With r2SCAN, we obtain for CsRh6Al4As2 in P4/mmm a specific surface energy of the easiest face in its most favourable termination of 0.10 J/m² and a work function of the most stable termination of the lowest-energy surface of 1.59 eV.

With r²SCAN+rVV10, we obtain for Al4As3Sb in P6_3mc, no. 186 a bulk modulus B of 71 GPa.